{"compound": "α-cristobalite SiO2(101) with 4.9 single silanols per nm²", "system": "surface O atom (bonded to Si, and to Mo of the adsorbate; 0.4 Å below the adsorbate-free surface's top heavy atom) beside the adsorbed product of the step O-Mo(NtBu)2(NMe2)* → O-Mo(NtBu)(NMe2)(NH)* + Me2C=CH2 (earlier: Mo(NtBu)2(NMe2)2 binds at O-H and loses NMe2 as HNMe2), coverage 0.61 per nm²", "method": "r²SCAN+rVV10", "remark": "the product may have lower forms", "O-Si bond distance [Å]": 1.60, "length of the O-Mo bond to the adsorbed species [Å]": 1.91}